DFT results

* CaLa2Au3Sn3 intermetallic [R3m]: r2SCAN density 8.80 g/cm³, cohesive energy 4.20 eV/atom, states at Fermi level 0.26 per eV per atom
* Cs2CoO3 [C2/m]: r2SCAN+U density 4.27 g/cm³, energy above competing phases 89 meV/atom
* Co2Pd2Cu [P41212]: r2SCAN density 10.22 g/cm³, energy above competing phases 94 meV/atom, cohesive energy 4.27 eV/atom, states at Fermi level 0.84 per eV per atom
* Ba6 Fe3 Ge5 Po5 [R-3m]: r2SCAN density 6.22 g/cm³, energy above competing phases 34 meV/atom, cohesive energy 4.04 eV/atom, states at Fermi level 0.20 per eV per atom